DFT-LDA gives the melilite-type Be2Y2SiO7 (100) surface a surface energy of 1.6 J m⁻².

r2SCAN meta-GGA gives the hexagonal β-copper(I) thiocyanate (21-30) surface a surface energy of 0.1 J m⁻².

r2SCAN+rVV10 gives the monoclinic Zr4AsTe5 (100) surface in C2/m, no. 12 a surface energy of 0.4 J m⁻².

r2SCAN meta-GGA gives the orthorhombic RhNb36Si23 (201) surface in Pmm2, no. 25 a surface energy of 2.4 J m⁻².

r2SCAN meta-GGA gives the tetragonal Pt2Pd2Sr2P3 (114) surface in I-4m2, no. 119 a surface energy of 0.9 J m⁻².

r2SCAN meta-GGA gives the (011) surface of SrI2 in Pbca a surface energy of 0.2 J m⁻².

r2SCAN+rVV10 predicts that the orthorhombic In2CdGeN4 (010) surface in Pmn2_1, no. 31 has a surface energy of 1.6 J m⁻².

r2SCAN meta-GGA predicts that the monoclinic In4Mg8CuLi3S16 (22-1) surface in Cm, no. 8 has a surface energy of 0.5 J m⁻².

r2SCAN meta-GGA predicts that the (110) face of tetragonal AlSbO4 (aluminum antimonate) in I4_1md, no. 109 has a surface energy of 1.5 J m⁻².

r2SCAN meta-GGA gives the monoclinic Rh7La3As4 (112) surface in C2/m, no. 12 a surface energy of 1.1 J m⁻².

r2SCAN meta-GGA predicts that the β-tin germanium (112) surface (remark: perhaps lowered by a distortion) has a surface energy of 0.5 J m⁻². When Ge (Fd-3m) is measured, the surface energy is 1.06 J/m² ({111} implied).

r2SCAN meta-GGA predicts that the hexagonal Ni3Ti2Si (11-23) surface in P6_3/mmc, no. 194 has a surface energy of 2.4 J m⁻².

GGA-PBEsol gives the (21-30) face of kotulskite (palladium monotelluride) a surface energy of 0.6 J m⁻².

r2SCAN+rVV10 predicts that the (01-12) face of trigonal Nb2C (diniobium carbide) in P-3m1, no. 164 has a surface energy of 3.0 J m⁻².

r2SCAN meta-GGA gives the tetragonal TiHf2Si2 (210) surface in P4/mbm, no. 127 a surface energy of 2.4 J m⁻².

GGA-PBEsol predicts that the (210) surface of Ca2In in Pnma has a surface energy of 0.7 J m⁻².